Simulation summary

* MnO [Cmc2₁, #36], transition: Néel: r2SCAN+U fit to orders paramagnetic Curie temperature θp by total-energy mapping of magnetic orders -884 K, width of the magnon spectrum from mapping the energies of magnetic orders onto a spin model 75 meV, spin-wave velocity vsw from exchange constants fitted to different magnetic orders 19.3 km s⁻¹; vs measured: MnO (fcc, Fm-3m): Curie-Weiss temperature -610 K